ωB97X-D3(BJ) run on gaseous ReOCl2⁺, triplet, cation of: dichlorooxorhenium (remark: a ground state's spin is unsure) finished: Hirshfeld charge on the Re atom = 0.89 e, Hirshfeld charge on the O atom = -0.09 e, Hirshfeld charge on each Cl atom = 0.10 e, Hirshfeld spin population on the Re atom = 1.74, Hirshfeld spin population on the O atom = -0.08, Hirshfeld spin population on each Cl atom = 0.17
ωB97M-V/C-PCM//B3LYP-D4 with no outer waters run on the aqueous equilibrium [Pb(NH3)(H2O)5]²⁺ + NH3 ⇌ [Pb(NH3)2(H2O)2]²⁺ + 3 H2O (remark: the same calculation in ωB97M-V/SMD missed its lab check) finished: log10 of the binding constant at 25 °C = 2.0